At the DSH level, C<sub>6</sub>H<sub>3</sub>Cl<sub>3</sub> [C2/c] shows a calculated smallest direct gap of 6.718 eV.